r2SCAN+SOC gives WFe2Ni (P4/mmm) (at 7.5 GPa) a N(E) within ~0.2 eV of EF of 0.476 states/eV per atom, a maximum site-projected spin moment of 1.616 Bohr magnetons and a maximum on-site orbital magnetic moment (absolute value) of 0.049 Bohr magnetons. PET-OMAD-S+D3(BJ) (machine-learned potential) predicts that the scandium gallium aluminum nitride ScGaAl2N4 (R3m) (remark: without LO-TO splitting) has a highest-frequency Γ mode without LO–TO splitting of 795 cm-1. r2SCAN gives Ga2Al3P2Sb3 (R3m) (external pressure of 3 GPa) (remark: without LO-TO splitting) a highest-frequency Γ mode without LO–TO splitting of 398 cm-1. r2SCAN predicts that the zirconium titanium carbide ZrTi4C5 (I4/m) (constrained to the TaTi4C5 lattice) has a N(E) within ~0.2 eV of EF of 0.125 states/eV per atom.